Calculated properties

Q: What does DFT-r2SCAN give for Ir2NiSi2 (P3m1) (remark: doubtful)?
A: The lattice constant c is 12.34 Å.

Task: estimate the DFT-HSE06 result for Ca2ZnSb2 (C2/m).
Answer: energy of formation -0.80 eV/atom

Q: What does DFT (LDA) give for CuNi (No. 156)?
A: The volume is 10.5 Å³/atom.

Task: estimate the DFT-PBEsol result for Cs2F5Mn (No. 123) ((001) in-plane biaxial strain of +1%) (remark: not the ground state).
Answer: volume 21.4 Å³/atom

Task: estimate the DFT-r2SCAN result for Al3MnNiPtZr3 (No. 174).
Answer: shear modulus (Hill average) 67.88 GPa, Young's modulus (Hill average) 177.2 GPa, elastic constant C11 236.2 GPa, elastic constant C12 92.63 GPa, elastic constant C13 129.4 GPa and elastic constant C33 192.5 GPa

Q: What does rev-vdW-DF2 give for Re2Se5Sn2Te3 (No. 156) (external pressure of 2 GPa) (remark: doubtful: the average over energy may be far from the value at the Fermi level itself, and can even change the other way)?
A: The density of states within about 0.4 eV of the Fermi level is 0.607 states/eV per atom.

Task: estimate the DFT-r2SCAN result for PdP2 (palladium diphosphide) (No. 205).
Answer: energy of formation -0.44 eV/atom

Q: What does DD-r2SCANH give for Li7O6Ta (No. 146) ((10-10) in-plane biaxial strain of +1%)?
A: The computed smallest direct gap is 7.775 eV.

Task: estimate the DFT-PBEsol result for C2NiSc (No. 38).
Answer: bulk modulus 186 GPa

Q: What does DFT (LDA) give for Bi2Hf6Zn (No. 189) (remark: doubtful: it includes the strain energy of another functional's geometry)?
A: The energy of formation is -0.19 eV/atom.

Q: What does PET-OMat-S (machine-learned potential) give for Cs3MoO8 (I-42m)?
A: The shear modulus (Hill average) is 9.83 GPa, the Young's modulus (Hill average) is 26.12 GPa, the elastic constant C11 is 52.75 GPa, the elastic constant C12 is 18.31 GPa, the elastic constant C13 is 14.99 GPa and the elastic constant C33 is 33.52 GPa.

Q: What does DFT-HSE06 give for B2CZr (No. 166) (fixed UB2C cell)?
A: The computed band gap is 0.00 eV.

Q: What does HSE06+D3(BJ) give for C16H8N2 (No. 2) (remark: doubtful: the cell isn't fully relaxed)?
A: The computed band gap is 2.15 eV.

Q: What does rev-vdW-DF2 give for Mn2Se6Ti (No. 164) (external pressure of 2 GPa)?
A: The net moment is 0.59 μB/atom.

Task: estimate the DFT-HSE06 result for Mg2SiO4 (dimagnesium silicate) (No. 164) (ε_[1-100] = -0.75%, uniaxial).
Answer: computed smallest direct gap 6.655 eV and median energy of the optical transitions 14.38 eV
When unstrained Mg2SiO4 (forsterite, Pnma) is measured, the band gap is 8.7 eV (300 K, normal-incidence specular reflectance).

Q: What does HSEsol give for Fe3Pd (No. 59)?
A: The density of states within about 0.2 eV of the Fermi level is 0.373 states/eV per atom, the spin polarisation near the Fermi level is -39.52 % and the largest spin moment on one atom is 3.395 μB.